DFT results

Crystal & Symmetry & Theory & Formation energy [eV/atom] \\
\hline
KBe2BO3Br2 & R32 & PBEsol & -2.30 \\